HSE06 hybrid DFT gives orthorhombic CdZn₄S₂Se₃(100) [Imm2] (3.9 Å film) a surface energy of 0.29 J/m2.